First-principles data

AsP3 (Pm) by r²SCAN+rVV10 => average electron effective mass 0.15 m0
Ca5MgIn6 (Immm, no. 71) by r2SCAN meta-GGA => unscreened free-electron (Drude) plasma energy 4.40 eV, lowest of the three principal unscreened plasma energies 3.52 eV, first (lowest) plasmon energy 11.11 eV, negative of the ratio of the real to the imaginary part of the permittivity at 633 nm 0.92, fraction of incident sunlight absorbed by an opaque specimen 31 %, visible light transmission (VLT) through a 10 nm film 34 %
Co2Te2BrCl (Pmm2, no. 25) by r²SCAN+rVV10 => Co 3d PDOS at EF (states/eV/Co atom) 0.29, Te 5s PDOS at EF (states/eV/Te atom) 0.005, Te 5p PDOS at EF (states/eV/Te atom) 0.079, Br 4p PDOS at EF (states/eV/Br atom) 0.10, Cl 3p PDOS at EF (states/eV/Cl atom) 0.078
MnAgAu6 (Amm2, no. 38) by r2SCAN meta-GGA => average QTAIM charge of Mn 1.05 e, average QTAIM charge of Ag 0.17 e, average QTAIM charge of Au -0.20 e